Computed values

Formula; Case; Functional; Remark; Result
reaction CH₃C(O)₂CHC(CH₃)O* + O* → CH₃C(O)₂CHC(CH₂)O* + OH* on the Mo(110) surface; -; harmonic transition-state theory on optB88-vdW//rev-vdW-DF2; "the same calculation in rev-vdW-DF2 missed its lab check on barriers; the barrier may be too low, as DFT didn't follow the whole path"; "log10(kf/s⁻¹) at 200 °C, per site at unit coverages 0.2; log10(kf/s⁻¹) at 300 °C, per site at unit coverages 2.4; log10(kf/s⁻¹) at 400 °C, per site at unit coverages 3.9; log₁₀(k_−1/s⁻¹), reverse step, per site with θ = 1 for each reacting adsorbate, T = 300 °C 8.5"
EtCOOH adsorbed on dried amorphous SiO2, with strained, exposed Si and 1.4 free OH per nm²; adsorbed without dissociation, 0.69/nm²; r2SCAN+rVV10; "one small patch, and a learned potential made the glass; the surface is metastable, as it has a lower form; at best metastable, as a reacted form is lower in r2SCAN+rVV10"; "shortest interfacial O-Si bond, adsorbate O to substrate Si 1.76 angstrom; shortest O-H···O hydrogen bond length, from the adsorbate's H to the acceptor 1.34 angstrom; largest-magnitude change in O-H bond length on adsorption (signed) 0.124 angstrom; largest-magnitude change in C-O bond length on adsorption (signed) -0.091 angstrom; largest C-C bond length change upon adsorption 0.022 angstrom"
the gas-phase ion-pair formation e⁻ + MgH(OH) → MgH⁺ + OH⁻ + e⁻; -; PBE0-D3(BJ)//ωB97X-D3(BJ); not checked against measurements; thermochemical threshold at 0 K 9.97 eV
amorphous 1:1:2 indium-gallium-zinc oxide; "Zn atom (neighbours O at 1.91, 1.94, 1.97 and 2.05 Å; nearest metal Zn at 3.20 Å; 2.34 Å from the defect) at interstitial H (charge 0; as H on metal; nearest metals Zn at 1.7 Å, Ga at 2.0 Å, Zn at 2.3 Å, Ga at 2.5 Å and Ga at 3.4 Å)"; HSE06 on r2SCAN geometries; "a learned potential made the glass; the structure isn't a minimum in HSE06; this form is never the stable one in HSE06"; "Ns↑ − Ns↓ in the atom's PAW sphere -0.003 electrons; p spin population ρp inside the atom's PAW sphere -0.004 electrons; l = 2 spin population in the atom's PAW augmentation sphere 0.002 electrons"